Calculated properties

ZrSiO4 with an amorphous structure, reaction Zr-O + NH3 → Zr-NH2 + H-O of one molecule with one Zr-O bond, one bond chosen as representative, 1.99 Å long, coordination 6 O at the attacked Zr and 3 Zr at the leaving O, angles to the bond at that O 107° and 119° | rev-vdW-DF2 on r2SCAN+rVV10 geometries (remark: not checked against measurements; a learned potential made the glass; other bonds change too; the search is unsure in glasses with a metal) | encounter complex energy relative to the infinitely separated molecule and glass: 0.35 eV
amorphous Si52N56H16 (a model of Si-rich SiN:H at 13 at.% H concentration), reaction Si-N + HCl → Si-Cl + H-N of one molecule with one Si-N bond, at one 1.73 Å bond picked as typical, with the attacked Si bonded to 1 H, 2 N and 1 Si, and the leaving N to 3 Si at angles of 108° and 127° to the bond | rev-vdW-DF2 on r2SCAN+rVV10 geometries (remark: not checked against measurements; the glass is a bond-switching model) | encounter complex energy relative to the infinitely separated molecule and glass: -0.43 eV
amorphous GeSe, reaction Ge-Ge + HF → Ge-F + H-Ge of one molecule with one Ge-Ge bond, at one 2.62 Å bond picked for a low transition state, with the attacked Ge bonded to 2 Se and 2 Ge, and the leaving Ge to 1 Se and 2 Ge at angles of 81° and 101° to the bond | r2SCAN+rVV10 (remark: not checked against measurements; a learned potential made the glass) | encounter complex energy relative to the infinitely separated molecule and glass: 0.22 eV
normal-density amorphous SiO2 generated by bond switching, reaction Si-O + HCl → Si-Cl + H-O of one molecule with one Si-O bond, single reaction site picked for a low TS: breaking bond 1.62 Å, first shell of attacked Si 4 O, first shell of leaving O 2 Si, angle at leaving atom 122° | PBE0-D3(BJ) on r2SCAN+rVV10 geometries (remark: not checked against measurements; the glass is a bond-switching model) | encounter complex energy relative to the infinitely separated molecule and glass: -0.08 eV
Al3O3N with an amorphous structure, reaction Al-N + H2 → Al-H + H-N of one molecule with one Al-N bond, at one 1.93 Å Al–N bond picked for a low product, with the attacked Al bonded to 2 O and 2 N, and the leaving N to 4 Al at 100°, 107° and 107° to the bond | rev-vdW-DF2 on r2SCAN+rVV10 geometries (remark: not checked against measurements; a learned potential made the glass; other bonds change too; the search is unsure in glasses with a metal) | encounter complex energy relative to the infinitely separated molecule and glass: 1.30 eV
Zn2SiO4 with an amorphous structure, reaction Si-O + H2 → Si-H + H-O of one molecule with one Si-O bond, for cleavage of an individual 1.6 Å Si–O bond chosen for a low-lying transition state, target Si bearing 4 O, departing O shared by 1 Si and 1 Zn, bridging angle 109° | PBE0-D3(BJ) on r2SCAN+rVV10 geometries (remark: not checked against measurements; a learned potential made the glass; the search is unsure in glasses with a metal) | encounter complex energy relative to the infinitely separated molecule and glass: -0.09 eV
Nb2O5 with an amorphous structure, reaction Nb-O + NH3 → Nb-NH2 + H-O of one molecule with one Nb-O bond, one bond chosen as representative, 2 Å long, coordination 6 O at the attacked Nb and 2 Nb at the leaving O, angle at that O 148° | PBE0-D3(BJ) on r2SCAN+rVV10 geometries (remark: not checked against measurements; a learned potential made the glass; other bonds change too; the search is unsure in glasses with a metal) | encounter complex energy relative to the infinitely separated molecule and glass: -0.95 eV
amorphous Hf2Si2O5N2, reaction Si-O + HCl → Si-Cl + H-O of one molecule with one Si-O bond, at one 1.67 Å bond picked as typical, with the attacked Si bonded to 2 O and 2 N, and the leaving O to 2 Si at an angle of 129° to the bond | PBE0-D3(BJ) on r2SCAN+rVV10 geometries (remark: not checked against measurements; a learned potential made the glass; other bonds change too; the search is unsure in glasses with a metal) | encounter complex energy relative to the infinitely separated molecule and glass: 1.42 eV
amorphous SiOₓ with x = 1.75 (modelled as Si40O70), reaction Si-Si + HBr → Si-Br + H-Si of one molecule with one Si-Si bond, at one 2.32 Å bond picked as typical, with the attacked Si bonded to 3 O and 1 Si, and the leaving Si to 2 O and 2 Si at angles of 106°, 106° and 117° to the bond | PBE0-D3(BJ) on r2SCAN+rVV10 geometries (remark: not checked against measurements; the glass is a bond-switching model) | encounter complex energy relative to the infinitely separated molecule and glass: 1.70 eV
Si4O5N2 with an amorphous structure, reaction Si-O + HCl → Si-Cl + H-O of one molecule with one Si-O bond, one bond chosen as representative, 1.61 Å long, coordination 2 O + 2 N at the attacked Si and 2 Si at the leaving O, angle at that O 167° | r2SCAN+rVV10 (remark: not checked against measurements; a learned potential made the glass) | encounter complex energy relative to the infinitely separated molecule and glass: 0.47 eV
Al2SiO5 with an amorphous structure, reaction Al-O + HCl → Al-Cl + H-O of one molecule with one Al-O bond, local geometry of one bond selected for a low transition state: length 1.92 Å, Al–O–Al angles involving it 124° and 127°, 5 O nearest neighbours at the attacked Al, 3 Al at the leaving O | r2SCAN+rVV10 (remark: not checked against measurements; a learned potential made the glass; the search is unsure in glasses with a metal) | encounter complex energy relative to the infinitely separated molecule and glass: -0.65 eV
hydrogenated amorphous silicon carbide (SiC:H) with 42% H (modelled as Si40C44H60), reaction Si-C + HBr → Si-Br + H-C of one molecule with one Si-C bond, at one 1.88 Å bond picked for a low transition state, with the attacked Si bonded to 3 C and 1 Si, and the leaving C to 2 H and 2 Si at angles of 111°, 111° and 112° to the bond | r2SCAN+rVV10 (remark: not checked against measurements; the glass is a bond-switching model) | encounter complex energy relative to the infinitely separated molecule and glass: -0.29 eV
amorphous Si28B6P4O75 (BPSG, 3 B : 2 P : 14 Si), reaction B-O + HBr → B-Br + H-O of one molecule with one B-O bond, single representative site, bond length 1.38 Å, bond angle 142° at the leaving O, nearest neighbors 3 O for the attacked B and 1 B and 1 P for the leaving O | r2SCAN on r2SCAN+rVV10 geometries (remark: not checked against measurements; the glass is a bond-switching model) | encounter complex energy relative to the infinitely separated molecule and glass: 0.30 eV
P2O5-SiO2 glass with an atomic ratio Si:P of 8:1 (model composition Si32P4O74), reaction Si-O + CH3OH → Si-OCH3 + H-O of one molecule with one Si-O bond, at one 1.63 Å bond selected for low transition-state and product energies, attacked Si coordinated by 4 O, leaving O by 2 Si, Si–O–Si angle 126° | PBE0-D3(BJ) on r2SCAN+rVV10 geometries (remark: not checked against measurements; the glass is a bond-switching model) | encounter complex energy relative to the infinitely separated molecule and glass: -0.42 eV
SiO2 (amorphous, Si:OH = 6:1, model formula Si36O75H6), reaction Si-O + H2S → Si-SH + H-O of one molecule with one Si-O bond, single reaction site picked for a low TS: breaking bond 1.63 Å, first shell of attacked Si 4 O, first shell of leaving O 2 Si, angle at leaving atom 136° | r2SCAN+rVV10 (remark: not checked against measurements; the glass is a bond-switching model) | encounter complex energy relative to the infinitely separated molecule and glass: -0.42 eV
hydrogenated amorphous Si network (H12Si108) in which 10% of the atoms are H, reaction Si-Si + HCl → Si-Cl + H-Si of one molecule with one Si-Si bond, representative 2.29 Å Si–Si bond, attacked Si with 1 H + 3 Si neighbours, leaving Si with 4 Si at 103°, 113°, 123° to the bond | rev-vdW-DF2 on r2SCAN+rVV10 geometries (remark: not checked against measurements; a learned potential made the glass; some cells of the glass have a lower form) | encounter complex energy relative to the infinitely separated molecule and glass: 0.84 eV
amorphous SiOCN with 11% H (modelled as Si40O40N18C10H14), reaction Si-O + H2S → Si-SH + H-O of one molecule with one Si-O bond, at one 1.63 Å bond picked for a low transition state, with the attacked Si bonded to 4 O, and the leaving O to 2 Si at an angle of 144° to the bond | rev-vdW-DF2 on r2SCAN+rVV10 geometries (remark: not checked against measurements; the glass is a bond-switching model) | encounter complex energy relative to the infinitely separated molecule and glass: -0.63 eV
organosilicate glass (SiCOH) with 25% of the bridging O atoms replaced by CH2 (Si32C16O48H32 supercell), reaction Si-C + HBr → Si-Br + H-C of one molecule with one Si-C bond, one site picked for a low-lying TS, d(Si–C) = 1.87 Å, attacked Si bound to 2 O + 2 C, leaving C to 2 H + 2 Si, ∠Si–C–X = 109°, 110°, 111° | PBE0-D3(BJ) on r2SCAN+rVV10 geometries (remark: not checked against measurements; the glass is a bond-switching model) | encounter complex energy relative to the infinitely separated molecule and glass: -0.54 eV
La2O3 with an amorphous structure, reaction La-O + H2O → La-OH + H-O of one molecule with one La-O bond, one typical reaction site, bond length 2.34 Å, first shell of the attacked La: 7 O, of the leaving O: 4 La at 96°, 102° and 102° to the bond | rev-vdW-DF2 on r2SCAN+rVV10 geometries (remark: not checked against measurements; a learned potential made the glass; other bonds change too; the search is unsure in glasses with a metal) | encounter complex energy relative to the infinitely separated molecule and glass: 0.35 eV
WO3 with an amorphous structure, reaction W-O + HF → W-F + H-O of one molecule with one W-O bond, one bond chosen as representative, 1.94 Å long, coordination 6 O at the attacked W and 2 W at the leaving O, angle at that O 121° | PBE0-D3(BJ) on r2SCAN+rVV10 geometries (remark: not checked against measurements; a learned potential made the glass; its cells are open ones, with large voids; the search is unsure in glasses with a metal) | encounter complex energy relative to the infinitely separated molecule and glass: -0.29 eV
MgSiO3 with an amorphous structure, reaction Mg-O + NH3 → Mg-NH2 + H-O of one molecule with one Mg-O bond, attack at Mg in 4-fold O coordination, breaking a typical 1.96 Å bond to O, which has 1 Si and 3 Mg nearest neighbors and bond angles of 90°, 95° and 156° with that bond | rev-vdW-DF2 on r2SCAN+rVV10 geometries (remark: not checked against measurements; a learned potential made the glass; other bonds change too; the search is unsure in glasses with a metal) | encounter complex energy relative to the infinitely separated molecule and glass: 0.88 eV
amorphous porous organosilicate (SiCOH) with a 2:3 molar ratio of methyl groups to silicon (Si27C18O45H54 structural model), reaction Si-O + CH3OH → Si-OCH3 + H-O of one molecule with one Si-O bond, one bond chosen for a low TS, 1.64 Å long, coordination 3 O + 1 C at the attacked Si and 2 Si at the leaving O, angle at that O 128° | PBE0-D3(BJ) on r2SCAN+rVV10 geometries (remark: not checked against measurements; the glass is a bond-switching model) | encounter complex energy relative to the infinitely separated molecule and glass: -0.43 eV
Zr2Al2O7 with an amorphous structure, reaction Zr-O + H2 → Zr-H + H-O of one molecule with one Zr-O bond, a single bond of length 2.12 Å selected for low TS energy, target Zr bound to 6 O, departing O bound to 2 Al plus 1 Zr at 108° and 130° from the bond | PBE0-D3(BJ) on r2SCAN+rVV10 geometries (remark: not checked against measurements; a learned potential made the glass; the search is unsure in glasses with a metal) | encounter complex energy relative to the infinitely separated molecule and glass: 0.27 eV
SrTiO3 with an amorphous structure, reaction Sr-O + H2 → Sr-H + H-O of one molecule with one Sr-O bond, attack at Sr in 6-fold O coordination, breaking a typical 2.48 Å bond to O, which has 1 Ti and 3 Sr nearest neighbors and bond angles of 99°, 110° and 149° with that bond | rev-vdW-DF2 on r2SCAN+rVV10 geometries (remark: not checked against measurements; a learned potential made the glass; other bonds change too; the search is unsure in glasses with a metal) | encounter complex energy relative to the infinitely separated molecule and glass: 0.61 eV
HfSiO4 with an amorphous structure, reaction Si-O + HBr → Si-Br + H-O of one molecule with one Si-O bond, one bond chosen as representative, 1.62 Å long, coordination 4 O at the attacked Si and 2 Si at the leaving O, angle at that O 138° | PBE0-D3(BJ) on r2SCAN+rVV10 geometries (remark: not checked against measurements; a learned potential made the glass; the search is unsure in glasses with a metal) | encounter complex energy relative to the infinitely separated molecule and glass: 0.13 eV
As2Se3 with an amorphous structure, reaction As-Se + H2 → As-H + H-Se of one molecule with one As-Se bond, single reaction site picked for a low TS: breaking bond 2.44 Å, first shell of attacked As 3 Se, first shell of leaving Se 2 As, angle at leaving atom 84° | r2SCAN+rVV10 (remark: not checked against measurements; a learned potential made the glass) | encounter complex energy relative to the infinitely separated molecule and glass: 0.24 eV
GeS2 with an amorphous structure, reaction Ge-S + NH3 → Ge-NH2 + H-S of one molecule with one Ge-S bond, one bond chosen as representative, 2.22 Å long, coordination 4 S at the attacked Ge and 2 Ge at the leaving S, angle at that S 100° | PBE0-D3(BJ) on r2SCAN+rVV10 geometries (remark: not checked against measurements; a learned potential made the glass; other bonds change too) | encounter complex energy relative to the infinitely separated molecule and glass: -0.14 eV